formula, space group, system, functional, remark, Bader charge of the P atom (defect charge +1) [e], Bader charge of the P atom (defect charge 0) [e], Bader charge of the P atom (defect charge -1) [e]
cubic BAs, F-43m, interstitial P, DFT (r2SCAN), "may be far off, from a poor partition", -0.23, -0.56, -0.66